Calculations on an F atom (bonded to S; one of 5 alike) of intact adsorbed SF6 on hydroxylated m-HfO2(-111) with terminal and bridging OH coverages of 2.3 and 2.3 nm⁻² (coverage 0.76 per nm²) with r2SCAN+rVV10 yield a bond length F-S of 1.57 Å and a height above the adsorbate-free surface's top heavy atom of 2.8 Å.